First-principles data

r2SCAN meta-GGA run on In-Zn-O in the amorphous phase (In:Zn at. ratio 5:1), In atom (bonded to 5 O; 3.45 Å from the defect) at interstitial H (charge +1; as a hydroxyl; nearest metals In at 2.6 Å, In at 2.6 Å, In at 2.6 Å, In at 2.8 Å and In at 3.4 Å) (remark: such values missed their lab check, which had only other elements; a learned potential made the glass) finished: ¹¹⁵In NMR quadrupolar coupling parameter C_Q = 178 MHz, η (EFG) = 0.63
HSE06+D3(BJ)//r2SCAN+rVV10 run on isolated Zn adatom on single-layer MoTe2 (remark: the same calculation in r2SCAN+rVV10 missed its lab check on metal adatoms) finished: adsorption energy referenced to the isolated gas-phase atom (negative if bound) = -0.475 eV
r2SCAN+rVV10//rev-vdW-DF2 run on reaction Mo(PhEt)2* + O* → Mo(PhEt)* + cyclo[C(CH2CH3)CHCH(O)CHCHCH]* on Mo(111), PhEt: ethylbenzene (remark: the same calculation in rev-vdW-DF2 missed its lab check; an adsorbate's ring lies on the surface, and has nearly left its metal; the barrier may be far too high, as the path may not begin at the reactant's lowest pose; only an estimate, as no saddle converged) finished: transition-state energy relative to the separately adsorbed reactants = 0.49 eV
HSE06 on r2SCAN geometries run on reconstructed OH-terminated amorphous InGaZnO4 surface with 5.2 HF/nm² added, recoil ejection of Zn(OH2) from the surface, outward normal recoil direction for the entire Zn(OH2) unit, held by 2 Zn-O and 2 Zn-F bonds to the surface, Zn 2.09 Å below the uppermost atom, 1.16 nm² slab at 0 K (remark: not checked against measurements; a learned potential made the glass) finished: energy to remove a neutral Zn(OH2) fragment to infinity without any relaxation = 10.09 eV
B2GP-PLYP-D3(BJ)//ωB97X-D3(BJ) run on gas-phase dissociative ionization e⁻ + NbPhCl4 → NbPhCl3⁺ + Cl + 2 e⁻ (remark: not checked against measurements) finished: thermochemical threshold at 0 K = 10.12 eV
rev-vdW-DF2//r2SCAN+rVV10 run on bulk crystalline SrF2 (Fm-3m), etch reaction SrF2(s) + iPrOH(g) → SrF(OiPr)(g) + HF(g) (remark: only r2SCAN+rVV10 has a lab check's verdict) finished: overall reaction energy, normalised to the number of atoms removed = 4.88 eV
PBEsol on HSE06 geometries run on Ge, defect pair of a substitutional Sb atom and a Ge vacancy, at the measured lattice, charge -2, spin 1/2, about Cs symmetry, nucleus: Ge with 3 Ge at 2.48 to 2.53 Å, with the most spin, mean of 2 alike (remark: probably depends on the cell's size; the isotropic part lacks core polarization) finished: ⁷³Ge Fermi contact hyperfine interaction = -103 MHz, uniaxial part (A∥ − A_iso)/2 of the Ge-73 hyperfine tensor = -4.12 MHz
harmonic transition-state theory on r2SCAN+rVV10//rev-vdW-DF2 run on the reaction Ni(CH2CHCH2)(Cp)* → Ni(Cp)* + CH2CHCH2* on Si-terminated NiSi2(111) precovered with 15.6 Ni per nm², 1.15 nm² cell (remark: the same calculation in rev-vdW-DF2 missed its lab check on clean surfaces' barriers; DFT didn't follow the whole path) finished: log10 kf(200 °C) in s⁻¹ = 4.4, log10 kf(300 °C) in s⁻¹ = 6.0, log10 kf(400 °C) in s⁻¹ = 7.1, log10 kb (s⁻¹ per site, unit coverages) at 300 °C = 3.0, log10 of the fraction of gas-phase collisions with the surface that lead to reaction at 300 °C = 0.0
r2SCAN meta-GGA run on single-layer AlInSSe2 with the α-In2Se3 structure, layer sequence Se–Al–S–In–Se from the bottom, ref. polar phase with the 4-coordinated metal on the bottom, AbCaB stacking with both metals 6-coordinated and the central anion centred, fully relaxed lattice (remark: not checked against measurements) finished: total-energy difference E − E(polar) = 505.45 meV per 5-atom cell
HSE06 ΔSCF on r2SCAN+rVV10 geometries run on hydroxylated α-Al2O3(0001) termination with 15.3 μ-OH/nm², C atom (in a molecule with no bond to the surface; bonded to H, O and C) of intact adsorbed benzaldehyde, 0.73 nm⁻² coverage (remark: its lab check passed, but had no case like this; less sure, as electrons probably drifted into a level that the hole pulls down) finished: binding energy Eb of the carbon 1s level with respect to the vacuum level of the surface without adsorbates (calibrated to one measured line) = 292.10 eV
HSE06 hybrid DFT run on ordered In0.5Al0.5P (P-4m2), In-site Y, atoms exchanged with reservoirs of the pure elements (remark: a hybrid suits this metal reservoir poorly; not checked against measurements) finished: defect formation energy at mid-gap = -1.19 eV, defect charge state q (EF at midgap) = 0.00 e, E_f(q = 0, EF = E_VBM) = -1.19 eV
rev-vdW-DF2 run on elementary step Al(N(CH3)2)(Cp)* → Al(Cp)* + N(CH3)2* on the Al/Ru termination of RuAl(110) (remark: this method puts whole depositions too far uphill; an adsorbate's ring lies on the surface, and has nearly left its metal) finished: surface reaction energy ΔE, each adsorbate in its own cell = 0.60 eV